First-principles data

crystal & space group & method & static k value \\
\hline
Rb2NaInCl4 & P2/m & r2SCAN meta-GGA & 11.7 \\